First-principles data

Calculations on Mg substituting for Ge in Bi4Ge3O12 (I-43d) (1 in 6) with SevenNet-l3i5 (machine-learned potential) yield a substitution energy of 1.6 eV. With MACE-MPA-0 (machine-learned potential), we obtain for Mn incorporated on the Mg sublattice (14-fold site) in Al1 Mg4 Sc5 (P4/mmm, #123) (1 of 16 replaced) a substitution energy of 0.2 eV. Calculations on Bi incorporated on the Cu sublattice in Cu3Au-type PdCu3 (1 of 24 replaced) with LDA (remark: doubtful: it includes the strain energy of another functional's geometry) yield a substitution energy of 0.8 eV. With PBEsol, we obtain for La substituting for Sr in Sr2TiTaO6 (Fm-3m) (1 in 8) (remark: doubtful) a substitution energy of 0.1 eV. With PBEsol, we obtain for Cd incorporated on the Ga sublattice in ordered CaIn0.5Ga0.5N (P4mm, #99) (1 of 4 replaced) (remark: doubtful) a substitution energy of 1.1 eV. Calculations on Sn incorporated on the Si sublattice (site 1 of 2) in C6 Nb3 Si2 W1 (P3m1, #156) (1 of 6 replaced) with PET-MAD-S 1.6 (machine-learned potential) yield a substitution energy of 1.4 eV. Calculations on Pb incorporated on the Mg sublattice in Al7 Ba2 Mg1 (P-4m2, #115) (1 of 4 replaced) with r2SCAN+SOC yield a substitution energy of 0.0 eV. Calculations on Si incorporated on the Ge sublattice (site 2 of 2) in ordered Ba0.5Ca0.5RhGe (P4mm, #99) (1 of 8 replaced) with HSE06 yield a substitution energy of -0.3 eV. With r2SCAN, we obtain for Na incorporated on the Sn sublattice in O8 Si1 Sn6 (I-4m2, #119) (1 of 12 replaced) a substitution energy of -0.5 eV. With LDA, we obtain for Pb incorporated on the Bi sublattice in a sheet of Bi1 Si1 Te3 (1 of 6 replaced) (remark: doubtful: it includes the strain energy of another functional's geometry) a substitution energy of 0.2 eV. With HSE06, we obtain for Al incorporated on the Ga sublattice in As2 Ga1 In2 Sb1 (P-3m1, #164) (1 of 4 replaced) a substitution energy of -0.4 eV. Calculations on Hf incorporated on the Ir sublattice in Ir3 Nb1 (Pm-3m, #221) (1 of 24 replaced) with PBEsol yield a substitution energy of 0.7 eV. Calculations on K substituting for Ca in CaSnO3 (R-3) (1 in 6) with HSE06 yield a substitution energy of 6.1 eV. Calculations on Ge incorporated on the Si sublattice (site 3 of 3) in Ca2 Pd3 Pt1 Si4 (C222, #21) (1 of 12 replaced) with SOGGA (remark: doubtful: it includes the strain energy of another functional's geometry) yield a substitution energy of 0.3 eV. With optB88-vdW, we obtain for Sn substituting for Ga in InGa2 (Fd-3m) (1 in 16) (remark: doubtful: it includes the strain energy of another functional's geometry) a substitution energy of 0.0 eV. With r2SCAN, we obtain for Pt incorporated on the Cu sublattice (site 3 of 3) in Cu6 Pd1 (R-3m, #166) (1 of 24 replaced) a substitution energy of -0.6 eV. With PBEsol, we obtain for Sc incorporated on the Ta sublattice (next to 6 Nb and 2 Ta) in ordered Ta0.1875Nb0.8125 (Amm2, #38) (1 of 6 replaced) a substitution energy of 0.7 eV. With PBEsol, we obtain for Hf substituting for Ga in FeCo2Ga (Fm-3m) (1 in 8) a substitution energy of 0.6 eV. Calculations on Ti incorporated on the W sublattice in orthorhombic WB (1 of 14 replaced) with MACE-MPA-0 (machine-learned potential) yield a substitution energy of -2.1 eV. Calculations on In incorporated on the W sublattice in S2 Se2 Ta1 W1 (P3m1, #156) (1 of 4 replaced) with SevenNet-l3i5 (machine-learned potential) (remark: doubtful: it includes the strain energy of another functional's geometry) yield a substitution energy of 2.5 eV. Calculations on Bi incorporated on the Sb sublattice (site 2 of 2) in S2 Sb1 (C2/m, #12) (1 of 12 replaced) with GAM (remark: doubtful: it includes the strain energy of another functional's geometry) yield a substitution energy of -0.2 eV. With HSE06, we obtain for B incorporated on the S sublattice (site 1 of 2) in O1 P3 S4 Sc8 (R-3m, #166) (1 of 8 replaced) a substitution energy of 2.1 eV. With r2SCAN, we obtain for Co incorporated on the Cu sublattice in Ca2 Cu2 Y1 (P4/mbm, #127) (1 of 12 replaced) (remark: doubtful) a substitution energy of 1.0 eV. Calculations on As incorporated on the Ge sublattice (site 1 of 3) in ordered Sn0.1875Ge0.1875Si0.625 (Cm, #8) (1 of 6 replaced) with HSE06 (remark: doubtful: it includes the strain energy of another functional's geometry) yield a substitution energy of 0.4 eV. With SOGGA11, we obtain for Ge substituting for P (next to 4 Al) in GaAl5N3P3 (P3m1) (1 in 12) (remark: doubtful) a substitution energy of 1.9 eV. Calculations on Sb incorporated on the Se sublattice (site 1 of 2) in S4 Se2 Sn3 (P3m1, #156) (1 of 14 replaced) with PET-OMat-S (machine-learned potential) (remark: doubtful: it includes the strain energy of another functional's geometry) yield a substitution energy of 1.6 eV. Calculations on Re substituting for W in hexagonal WC (P-6m2) (1 in 18) with OFR2 (remark: doubtful: it includes the strain energy of another functional's geometry) yield a substitution energy of 0.2 eV. Calculations on Zr incorporated on the Hg sublattice in Cu2 Hg1 S4 Si1 (Pmn21, #31) (1 of 4 replaced) with LDA (remark: doubtful: it includes the strain energy of another functional's geometry) yield a substitution energy of -1.1 eV. With r2SCAN+rVV10, we obtain for Bi incorporated on the Te sublattice (site 3 of 4) in Mo3 Te8 Ti1 (Pmm2, #25) (1 of 16 replaced) a substitution energy of 1.3 eV. With PBEsol, we obtain for Pd incorporated on the Au sublattice in Au2 Ba1 Ga2 (I4/mmm, #139) (1 of 10 replaced) a substitution energy of -0.1 eV. Calculations on Sb incorporated on the S sublattice (site 1 of 4) in Hf2 Nb1 S8 Zr1 (P-3m1, #164) (1 of 24 replaced) with r2SCAN+SOC (remark: doubtful: it includes the strain energy of another functional's geometry) yield a substitution energy of 3.4 eV. Calculations on Fe incorporated on the Al sublattice (site 3 of 3) in Al3 In3 P5 Sb1 (Pm, #6) (1 of 6 replaced) with r2SCAN yield a substitution energy of 2.0 eV.